DFT results

SiH$_3$ adsorbate on delta-Ni$_2$Si(100) indexed with b < a < c, Ni termination, precovered with PF$_3$ at 2.9 nm⁻² (slab area 1.05 × 10⁻¹⁴ cm² per cell) was studied in rev-vdW-DF2 (remark: the layer rearranges into a higher form than its reference, and a lower one may exist), where its Bader net charge Q$_{ads}$ equals 0.16 e, its adsorption-induced work function change equals -0.10 eV and its highest harmonic vibrational frequency of the adsorbate equals 2160 cm^-1.

Within rev-vdW-DF2, CH$_3$CH(CH$_3$)OH adsorbed on Ru(0001) precovered with 0.6 cymene per nm² (1.59 nm² cell, cymene: p-cymene) is found to have a Bader net charge Q$_{ads}$ of -0.01 e, an adsorption-induced work function change of -0.37 eV and a highest harmonic vibrational frequency of the adsorbate of 3417 cm^-1.

Within r²SCAN+rVV10, SiH3(NMe2) adsorbed on Si(100)-(2×1), with one Br on each dimer atom (non-dissociative adsorption, θ = 0.85 nm⁻²) is found to have a sum of the net atomic Bader charges over the adsorbate of 0.03 e and a vacuum level shift ΔE$_{vac}$ due to adsorption of -0.14 eV.

Within r²SCAN+rVV10, hexafluorobutadiene adsorbed on hydroxylated β-Ga2O3(010), with 5.8 terminal OH and 5.8 bridging OH per nm² (coverage 0.73 per nm², intact) is found to have a sum of the net atomic Bader charges over the adsorbate of -0.04 e and a vacuum level shift ΔE$_{vac}$ due to adsorption of -0.18 eV.